First-principles data

formula; space group; method; real part ε1 of the complex permittivity for 633 nm light; imaginary relative permittivity (2nk) at 633 nm
Y₈GeBi₃Te₄; R3̄m, #166; r2SCAN+rVV10; 9.8; 8.1
ZrCu2P2; Cmcm; r2SCAN; 1.6; 23
Ta₇Nb₂; P3̄m1, #164; r2SCAN; -3.7; 7.7
Hf₃Rh₂CuAl₃; P6̄2m, #189; r2SCAN; 0.67; 24
Hf₃NiBe₂Al₃; P6̄2m, #189; r2SCAN; 4.2; 27
Sr₂MgGa₂; C2/m, #12; r2SCAN; -2.1; 17
La₃Cu₃Ga₂; Cmcm, #63; r2SCAN; -4.9; 18
Y₄SnSb₃; Pm3̄m, #221; r2SCAN+rVV10; 4.8; 8.9
WCr3; P4/mmm; r2SCAN; 16; 36
Hf₂TiZnN; P4/mmm, #123; r2SCAN; 6.7; 20
AgSn₅As₄; I4/mmm, #139; r2SCAN; -19; 36
Li3Mg13; Amm2; r2SCAN; -30; 13
TaNbP; Pnma, #62; r2SCAN; -0.41; 23
MoFe₂Rh₅; I4/mmm, #139; r2SCAN; -13; 56
Zr₃Pd₄P₄; Pm, #6; r2SCAN; 10; 22
La₂Ni₄Ga₃; Cmce, #64; r2SCAN; -1.3; 22
CaLa₃N; Pm3̄m, #221; r2SCAN+rVV10; -10; 15
Ta2WZn; P4/mmm; r2SCAN; 3.3; 32
Sr2PtZn2; C2/m; r2SCAN; -6.4; 10
Ni2Zn3; P4/mmm; r2SCAN; -8.7; 15
ZrWRh₆; P4/mmm, #123; r2SCAN; 2.2; 46
La₃MgZn₂; P4/mmm, #123; r2SCAN; -5.8; 21
Y₂Pd₃ZnSi₄; P4̄m2, #115; r2SCAN; 0.74; 12
Pd₈Bi₂Sb; C2/m, #12; r2SCAN; -6.8; 19
Sr₂MgPtO₆; Fm3̄m, #225; r2SCAN; 1.2; 2.4
TiRh₄Zn₃; I4/mmm, #139; r2SCAN; 5.7; 25
La2Ir7; R-3m; r2SCAN; -7.1; 33
Zr₃AuN; Cmcm, #63; r2SCAN; 0.84; 22
Fe3Ga2; R-3m; r2SCAN; -4.0; 24
ScW2Tc3; P4/mmm; r2SCAN; 18; 52
IrPdGe2; Pmc21; r2SCAN; 7.2; 19
La2Ag6Zn; P-3m1; r2SCAN; -12; 12